First-principles data

Crystal  Space group  Functional  Result
CdBaH₄ (210) surface  Pnma, No. 62  DFT-r2SCAN  IP 5.74 eV
PbLa2Sb2Te2Se  P4/nmm  DFT-PBEsol  elastic shear modulus 28 GPa; Young's modulus 73 GPa